Simulation summary

At the r2SCAN+rVV10 level, K2CdZnCl6 in R-3 shows a conduction-band density-of-states effective mass of 0.38 m0, a conduction band effective density of states Nc at 300 K of 6e+18 cm^-3, a CB1–CB2 separation of 3.37 eV, a hole effective mass mp* of 1.2 m0, a mdh* of 5.3 m0 and an effective valence band density of states (300 K) of 3.1e+20 cm^-3.
According to DFT-r2SCAN, CuMg4O5 in C2/m, #12 has a conduction-band density-of-states effective mass of 12 m0, a conduction band effective density of states Nc at 300 K of 1.1e+21 cm^-3, an energy separation to the next conduction band of the same spin of 0.00 eV, a hole effective mass mp* of 7.1 m0, a mdh* of 9.7 m0 and an effective valence band density of states (300 K) of 7.6e+20 cm^-3.
At the r2SCAN+rVV10 level, Fr4VS4 in P42/nmc shows a conduction-band density-of-states effective mass of 2.8 m0, a conduction band effective density of states Nc at 300 K of 1.1e+20 cm^-3, an energy separation to the next conduction band of the same spin of 0.00 eV, a separation between the spin-up and spin-down conduction band minima of 0.75 eV, a hole effective mass mp* of 3.9 m0 and a mdh* of 2.3 m0.
According to r2SCAN+rVV10, InGaGeF6 in P3m1 has a conduction-band density-of-states effective mass of 1.7 m0, a conduction band effective density of states Nc at 300 K of 5.4e+19 cm^-3, a CB1–CB2 separation of 1.21 eV, a hole effective mass mp* of 6.2 m0, a mdh* of 11 m0 and an effective valence band density of states (300 K) of 8.7e+20 cm^-3.
According to DFT-r2SCAN, K3Pr2AcO6 in C2/m has a conduction-band density-of-states effective mass of 1.4 m0, a conduction band effective density of states Nc at 300 K of 4.1e+19 cm^-3, a CB1–CB2 separation of 0.58 eV, a hole effective mass mp* of 3.7 m0, a mdh* of 5.8 m0 and an effective valence band density of states (300 K) of 3.5e+20 cm^-3.
According to DFT-r2SCAN, CsSr(N3)3 in C2/c has a conduction-band density-of-states effective mass of 2.0 m0, a conduction band effective density of states Nc at 300 K of 6.9e+19 cm^-3, a CB1–CB2 separation of 0.28 eV, a hole effective mass mp* of 5.4 m0, a mdh* of 5.0 m0 and an effective valence band density of states (300 K) of 2.8e+20 cm^-3.
According to r2SCAN+rVV10, C7H3BaNO4 in C2/c, #15 has a conduction-band density-of-states effective mass of 5.3 m0, a conduction band effective density of states Nc at 300 K of 3.1e+20 cm^-3, a CB1–CB2 separation of 0.00 eV, a hole effective mass mp* of 15 m0, a mdh* of 11 m0 and an effective valence band density of states (300 K) of 9.4e+20 cm^-3.
At the r2SCAN+U level, SrVO(PO4) in C2/c shows a conduction-band density-of-states effective mass of 11 m0, a conduction band effective density of states Nc at 300 K of 8.9e+20 cm^-3, an energy separation to the next conduction band of the same spin of 0.00 eV, a separation between the spin-up and spin-down conduction band minima of 1.29 eV, a hole effective mass mp* of 0.90 m0 and a mdh* of 4.6 m0.